We ran a photodiode's simulation (drift-diffusion, with HSE06's gap and AMSET on r2SCAN's bands) on orthorhombic SnGeS₂ (Pmc2₁) (wavelength: 670, thickness: 2500, diameter: 30, bias: 5, gap: HSE06, bands: semilocal) and found that its photodiode f_3dB is 3.33 GHz, its quantum efficiency under 670 nm illumination is 95 %, its bandwidth × quantum efficiency is 3.17 GHz and its J_sat is 875.5 A/cm².
When MgGa2Te4 (Pc) (wavelength: 430, thickness: 400, diameter: 20, bias: 0.8, gap: HSE06, bands: semilocal) is calculated with a photodiode's simulation (drift-diffusion, with HSE06's gap and AMSET on r2SCAN's bands), the photodiode f_3dB is 20.10 GHz, the quantum efficiency under 430 nm illumination is 100 %, the bandwidth × quantum efficiency is 20.10 GHz and the J_sat is 2301.0 A/cm².
When cubic Bi₁₂SnO₂₀ (I23) (wavelength: 248, thickness: 2000, diameter: 50, bias: 3, gap: HSE06, bands: semilocal, shift: 1.48) is calculated with a photodiode's simulation (drift-diffusion from r2SCAN and HSE06, with an input set by hand) (remark: with an input set by hand), the photodiode f_3dB is 1.19 GHz, the quantum efficiency under 248 nm illumination is 90 %, the bandwidth × quantum efficiency is 1.06 GHz and the J_sat is 692.7 A/cm².
When BiCd2BF4 (C2) (wavelength: 580, thickness: 600, diameter: 10, bias: 0.5, gap: HSE06, bands: semilocal) is calculated with a photodiode's simulation (drift-diffusion, with HSE06's gap and AMSET on r2SCAN's bands) (remark: without piezoelectric scattering), the photodiode f_3dB is 6.99 GHz, the bandwidth × quantum efficiency is 6.99 GHz and the J_sat is 364.7 A/cm².
We ran a photodiode's simulation (drift-diffusion from r2SCAN and HSE06, with an input set by hand) on tetragonal MgSnP₂ (I-42d) (wavelength: 470, thickness: 500, diameter: 20, bias: 1.2, gap: HSE06, bands: semilocal, shift: -0.47) (remark: with an input set by hand) and found that its photodiode f_3dB is 46.79 GHz, its quantum efficiency under 470 nm illumination is 100 %, its bandwidth × quantum efficiency is 46.79 GHz and its J_sat is 7826.2 A/cm².
We ran a photodiode's simulation (drift-diffusion, with HSE06's gap and AMSET on r2SCAN's bands) on NaCl-type BaO (wavelength: 248, thickness: 2000, diameter: 80, bias: 5, gap: HSE06, bands: semilocal) and found that its photodiode f_3dB is 1.63 GHz, its quantum efficiency under 248 nm illumination is 100 %, its bandwidth × quantum efficiency is 1.63 GHz and its J_sat is 621.0 A/cm².
We ran a photodiode's simulation (drift-diffusion, with HSE06's gap and AMSET on r2SCAN's bands) on tetragonal In₂Si₂O₇ (P4₁2₁2) (wavelength: 248, thickness: 2000, diameter: 80, bias: 5, gap: HSE06, bands: semilocal) and found that its photodiode f_3dB is 1.34 GHz, its quantum efficiency under 248 nm illumination is 88 %, its bandwidth × quantum efficiency is 1.19 GHz and its J_sat is 311.4 A/cm².
When rhombohedral GeSe (R3m) (wavelength: 1800, thickness: 2500, diameter: 30, bias: 5, gap: HSE06, bands: semilocal) is calculated with a photodiode's simulation (drift-diffusion, with HSE06's gap and AMSET on r2SCAN's bands), the photodiode f_3dB is 6.19 GHz, the quantum efficiency under 1800 nm illumination is 73 %, the bandwidth × quantum efficiency is 4.49 GHz and the J_sat is 2912.4 A/cm².
When InGeAsS (P3m1) (wavelength: 580, thickness: 500, diameter: 5, bias: 0, gap: HSE06, bands: semilocal, shift: 0.1) is calculated with a photodiode's simulation (drift-diffusion from r2SCAN+rVV10 and HSE06, with an input set by hand) (remark: with an input set by hand), the photodiode f_3dB is 50.92 GHz, the quantum efficiency under 580 nm illumination is 88 %, the bandwidth × quantum efficiency is 44.90 GHz and the J_sat is 8979.6 A/cm².
We ran a photodiode's simulation (drift-diffusion, with HSE06's gap and carriers and r2SCAN+rVV10's spectrum) on Ga2GeAs2 (Imm2) (wavelength: 850, thickness: 800, diameter: 10, bias: 2.8, gap: HSE06, bands: hse06) and found that its photodiode f_3dB is 87.02 GHz, its quantum efficiency under 850 nm illumination is 82 %, its bandwidth × quantum efficiency is 71.56 GHz and its J_sat is 35765.3 A/cm².
When monoclinic LuYGaSbO₇ (C2/c) is calculated with a photodiode's simulation (drift-diffusion, with HSE06's gap and AMSET on r2SCAN's bands), the photodiode f_3dB is 3.73 GHz, the bandwidth × quantum efficiency is 3.69 GHz, the J_sat is 276.0 A/cm² and the quantum efficiency under 248 nm illumination is 99 %.
We ran a photodiode's simulation (drift-diffusion, with HSE06's gap and AMSET on r2SCAN's bands) on orthorhombic SrSnO₃ (Pnma) (wavelength: 248, thickness: 2000, diameter: 50, bias: 3, gap: HSE06, bands: semilocal) and found that its photodiode f_3dB is 4.46 GHz, its quantum efficiency under 248 nm illumination is 100 %, its bandwidth × quantum efficiency is 4.46 GHz and its J_sat is 400.1 A/cm².